DFT results

Q: What does r2SCAN on HSE06 geometries give for the F-Sr pair (F_O–Sr_Hf) in HfO₂ (Pca2₁) (S = 1/2 center of charge 0 and roughly C1 symmetry, on the O site coordinated by 3 Hf at 2.10 Å on average) (remark: this charge is never the stable one; the electron may be partly the host's own)?
A: The total spin-up minus spin-down population of the F atoms is 0.00 electrons, the total spin-up minus spin-down population of the Hf atoms is -0.02 electrons, the total spin-up minus spin-down population of the O atoms is 1.00 electrons and the total spin-up minus spin-down population of the Sr atoms is 0.02 electrons.